Computed values

Formula; Space group; Theory; Result
Ag3TeS4; Pmn21; HSE; calculated electronic band gap Eg with SOC included 0.00 eV
CaMn2O10P2; Fddd, #70; r²SCAN+U; "maximum integrated spin magnetization within an atomic sphere 2.28 μB; splitting between spin-up and spin-down bands averaged over the top 1 eV of filled states 0.052 eV; average spin splitting in the lowest 1 eV of unoccupied states 0.090 eV; energy difference E_non-AM − EAM between the most stable non-altermagnetic and altermagnetic orders 0.2 meV per magnetic atom"